| crystal | symmetry | system | functional | result |
|---|---|---|---|---|
| Y2ScAlN4 | P4mm | - | r2SCAN meta-GGA | lowest optical phonon at the zone centre (negative if imaginary) -282.6 cm⁻¹ |
| HfPtS2Se2 | P3m1 | - | rev-vdW-DF2 | volume 21.8 Å³ per atom |
| HfWC2 | R-3m | - | GGA-PBE | density of states within about 0.2 eV of the Fermi level 0.282 states/eV per atom; mean Fermi velocity 6.063 10⁵ m/s |
| Zr2CSi | R-3m | at 2 gigapascals | GGA-PBE | density of states within about 0.2 eV of the Fermi level 0.350 states/eV per atom |